Computed values

Calculations on an Au substitutional on Mo (6-fold site) in beta′-MoO₃ (1/8 substitution) with WC (remark: doubtful: it includes the strain energy of another functional's geometry) yield a ΔE_sub of 11.75 eV.
With r2SCAN meta-GGA, we obtain for Fe substituting for Ni (next to 2 In, 8 Ni and 2 Sn) in Ni6InSn (space group P4/mmm) (1 in 24) a ΔE_sub of 0.22 eV.
With MS1, we obtain for a Cl substitutional on Te (next to 1 As and 2 Sb) in SbAsTe₃ (space group Pnma) (1/24 substitution) (remark: doubtful: it includes the strain energy of another functional's geometry) a ΔE_sub of -0.30 eV.
Calculations on a Cd substitutional on Al in Ti₃Mo₃PtAl (space group R3) (1/4 substitution) with HSE06 hybrid DFT yield a ΔE_sub of 1.68 eV.
Calculations on a Sn substitutional on Al in Sr₃Al₂Si₂ (space group C2/m) (1/10 substitution) with HSE06 hybrid DFT yield a ΔE_sub of -0.11 eV.
With GGA-PBEsol, we obtain for a Bi substitutional on Sn (site 2 of 2) in Sn₃Si₅ (space group I4̄2m) (1/15 substitution) (remark: doubtful) a ΔE_sub of 0.99 eV.
Calculations on a Ru substitutional on Rh in RhAuSn₂ (space group P3̄m1) (1/9 substitution) with GGA-PBEsol yield a ΔE_sub of 1.01 eV.
Calculations on a Pt substitutional on Zn in LiNbO3-type ZnTiO₃ (1/8 substitution) with vdW-DF-cx (remark: doubtful: it includes the strain energy of another functional's geometry) yield a ΔE_sub of 4.15 eV.